Simulation summary

| Compound | Symmetry | Functional | Theoretical band gap [eV] |
|---|---|---|---|
| ScOCl | R-3m | HSE06 | 5.12 |